Computed values

DD-RSH-CAM run on diamond cubic Si, substitutional platinum (Pt(Si)) (remark: not converged with the cell's size; unreliable, as a larger cell changes the relaxation energy greatly) finished: ⟨ħω⟩ (e⁻ capture, initial q = +1) = 34 meV
DD-RSH-CAM run on cubic BP, lanthanum-on-boron substitution (La(B)) (remark: not converged with the cell's size; unreliable, as a larger cell changes the relaxation energy greatly) finished: ⟨ħω⟩ (e⁻ capture, initial q = +1) = 52 meV
r²SCAN+rVV10 with HSE06 band edges run on cubic GaSb, arsenic-on-gallium substitution (As(Ga)) (remark: an unsure finite-size correction; unreliable, as a larger cell changes the relaxation energy greatly) finished: ⟨ħω⟩ (e⁻ capture, initial q = +1) = 19 meV
DD-RSH-CAM run on zinc-blende GeSi (space group No. 216), gold-on-silicon substitution (Au(Si)) (remark: unreliable, as a larger cell changes the relaxation energy greatly) finished: average vibrational quantum for hole capture by a center of charge -1 = 30 meV
DD-RSH-CAM run on GeSi₃ (space group No. 115), cobalt-on-germanium substitution (Co(Ge)), alloy with ordered site occupancies (remark: unreliable, as a larger cell changes the relaxation energy greatly; this method missed its lab check on levels) finished: ⟨ħω⟩ (e⁻ capture, initial q = 0) = 31 meV
hybrid DFT (HSE06) run on α-GeSe (space group No. 62), tantalum-on-germanium substitution (Ta(Ge)) (remark: a charge may not be stable; unreliable, as a larger cell changes the relaxation energy greatly) finished: ⟨ħω⟩ (e⁻ capture, initial q = +1) = 10 meV
r²SCAN with HSE06 band edges run on zinc-blende GaAs (space group F-43m), K on Ga's site (remark: unreliable, as a larger cell changes the relaxation energy greatly) finished: average vibrational quantum for hole capture by a center of charge -2 = 14 meV